- Tl₂Te₅ (space group I4/m): LDA E_f -0.03 eV per atom
- ZrAs (space group P63/mmc), started as NiAs type: PET-OMat-S (machine-learned potential) E_f -1.11 eV per atom
- KLiHfN₂ (space group P4̄m2): PET-OMat-S (machine-learned potential) E_f -0.96 eV per atom
- IrPt₅GeSi₅ (space group Pm): PBEsol (remark: doubtful: it includes the strain energy of another functional's geometry) E_f -0.64 eV per atom
- B₆Sb (space group R3̄m): RPBE+D3 E_f -0.01 eV per atom
- Co₃PdSi₄ (space group R3): LDA (remark: doubtful: it includes the strain energy of another functional's geometry) E_f -0.61 eV per atom
- WGeSi (space group Amm2): PBE E_f -0.10 eV per atom
- C₃Si (space group P3m1): PBEsol E_f 0.43 eV per atom
- Y2TiAlO6 (space group P4/mmm): optB88-vdW (remark: doubtful: it includes the strain energy of another functional's geometry) E_f -3.42 eV per atom
- CaPbH₄ (space group P6̄m2): WC (remark: doubtful: it includes the strain energy of another functional's geometry) E_f -0.12 eV per atom
- V6Rh7Ga16 (space group Fm-3m): PBE E_f -0.36 eV per atom
- Ag5NS4Cl2 (space group Amm2): PBE E_f 0.04 eV per atom
- Ga₃AlPAs₃ (space group Pm): MS2 (remark: doubtful: it includes the strain energy of another functional's geometry) E_f -0.44 eV per atom
- SnSSe (space group P3m1), P3m1-ordered, unlike-pair fraction 20%: rev-vdW-DF2 E_f -0.41 eV per atom
- VReS2Se2, sheet: PET-OMat-S (machine-learned potential) E_f -0.66 eV per atom
- ScBN₂ (space group P6̄m2): rev-vdW-DF2 E_f -0.04 eV per atom
- TiOS (space group Cmmm): MACE-MPA-0 (machine-learned potential) E_f -2.06 eV per atom
- In₃Sn (space group Pmmn): MS2 (remark: doubtful: it includes the strain energy of another functional's geometry) E_f 0.01 eV per atom
- Zn2CdHgSe4 (space group P-42m): PBE+D3(BJ) (remark: doubtful: it includes the strain energy of another functional's geometry) E_f -0.49 eV per atom
- VSn₂Se₆ (space group P3̄m1): PBE (remark: doubtful: it includes the strain energy of another functional's geometry) E_f -0.36 eV per atom
- In3GaO6 (space group R3): r2SCAN+rVV10 (remark: doubtful: it includes the strain energy of another functional's geometry) E_f -1.96 eV per atom
- GaGe (space group P6₃mc): PET-MAD-S 1.6 (machine-learned potential) E_f 0.18 eV per atom
- AuInSn2 (space group P-3m1): LDA E_f -0.10 eV per atom
- SnPb₃TeSe₃ (space group Cm): optB88-vdW (remark: doubtful: it includes the strain energy of another functional's geometry) E_f -0.51 eV per atom